gaseous CHF2O, name: difluoromethoxy radical by binary-encounter-Bethe (BEB) theory on G0W0 levels//ωB97X-D3(BJ) (remark: not checked against measurements) => position of the maximum in the electron ionisation cross-section 112 eV
gaseous BMe(OH), name: hydroxo(methyl)boron by binary-encounter-Bethe (BEB) theory on G0W0 levels//ωB97X-D3(BJ) (remark: not checked against measurements) => position of the maximum in the electron ionisation cross-section 76 eV
gaseous GeCl2(C2H4), name: dichloro(ethylene)germanium by binary-encounter-Bethe (BEB) theory on G0W0 levels//ωB97X-D3(BJ) (remark: not checked against measurements) => position of the maximum in the electron ionisation cross-section 66 eV
gaseous Sb(vinyl)3, name: trivinylantimony by binary-encounter-Bethe (BEB) theory on G0W0 levels//ωB97X-D3(BJ) (remark: not checked against measurements) => position of the maximum in the electron ionisation cross-section 66 eV